DFT results

Within r2SCAN meta-GGA, tetragonal V₅Rh₄Pt in P4/mmm, No. 123 is found to have a V–Rh nearest-neighbor distance of 2.63 Å and a nearest-neighbour Pt–Pt distance of 2.72 Å.

Within r2SCAN+rVV10, orthorhombic Sr₃PbH₂ in Cmcm, No. 63 is found to have an enthalpy of formation of -0.7 eV atom⁻¹.

Ba4CeMn3O12 in R-3m was studied in r2SCAN+U, where its energy separation to the next valence band of the same spin equals 0.06 eV.

tetragonal Mn₂AsO₆ in P4₂/mnm, No. 136 was studied in r2SCAN+U, where its saturation magnetization equals 0.94 T and its spin polarisation P(E_F) equals 100 %.

Within r2SCAN meta-GGA, SrPdCuGa in R3m is found to have a modulus of elasticity in shear of 25.2 GPa, a Young's modulus E of 66.6 GPa, a Poisson ratio of 0.32, a density ρ of 6.28 g/cm^3, a B of 59.2 GPa and an A^U of 1.6.

Within r2SCAN meta-GGA, hexagonal TiNbSnN in P6̄m2, No. 187 is found to have a hyperbolic window width of 0.00 eV and an average imaginary part of the interband relative permittivity (800–2500 nm) of 39.

Mg2Al3TiS8 in R-3m was studied in HSE06 hybrid DFT, where its calculated smallest direct gap equals 2.21 eV.

Within r2SCAN meta-GGA, YBiO3 in C2/c is found to have a K_0 of 69 GPa.